{"compound": "Rb4ClBr3", "space_group": "Pm-3m", "system": "+2.4% uniaxial strain along [110], other dimensions held", "method": "PBEsol", "elastic strain energy [meV per atom]": 1.576, "uniaxial stress σ (positive in tension) [GPa]": 0.528}